{"compound": "am-InGaZnO4", "system": "O atom (bonded to 2 In and 1 Ga at 1.83 to 2.21 Å), no defects, quench #8", "method": "r2SCAN", "remark": "such values missed their lab check; a learned potential made the glass", "¹⁷O quadrupole coupling C_Q (eQV_zz/h) [MHz]": -5.01, "η (EFG)": 0.69}